Q: What does vdW-DF2 give for Co3Cu3Bi2 [#38]?
A: The total magnetic moment per atom is 0.54 Bohr magnetons per atom.

Task: estimate the WC result for CoPt2Pd [#123].
Answer: total magnetic moment per atom 0.69 Bohr magnetons per atom

Q: What does rev-vdW-DF2 give for Pb3Ni2O5 [#65]?
A: The total magnetic moment per atom is 0.06 Bohr magnetons per atom.

Task: estimate the HSE06 result for Sc2MnGeO6 [R3].
Answer: total magnetic moment per atom 0.50 Bohr magnetons per atom

Q: What does vdW-DF2 give for Fe2IrAl3 [#123]?
A: The total magnetic moment per atom is 0.18 Bohr magnetons per atom.

Task: estimate the mBEEF result for Sn2VS3Te3 [#156].
Answer: total magnetic moment per atom 0.15 Bohr magnetons per atom

Q: What does r2SCAN give for Mn3B4 [Immm] (-1% biaxial strain in the (010) plane)?
A: The total magnetic moment per atom is 0.91 Bohr magnetons per atom.

Task: estimate the HSE06 result for Pt2VS6 [#12].
Answer: total magnetic moment per atom 0.11 Bohr magnetons per atom